Computed values

CsBH4S4 (Cc, No. 9), start: r²SCAN / GW (G0W0@r2SCAN) / calculated energy band gap 6.5 eV